Computed values

Within TASK on r2SCAN+rVV10 geometries, a shorted PbTiO3-based FeCAP (P4mm phase, (001) orientation) with Pt(001) electrodes (abrupt interfaces, fcc Pt metal strained to match a single-domain, PbO-terminated film of 17 cation planes, biaxial film strain -2%) (remark: the same calculation in HSE06 missed its lab check) is found to have a Φ_n (P pointing away from the interface) of 1.88 eV, an n-type SBH (polarization into the interface) of 1.05 eV, a hole barrier Φ_h at the interface with negative bound polarization charge of 0.71 eV and a hole barrier height for polarization directed toward the interface of 1.54 eV.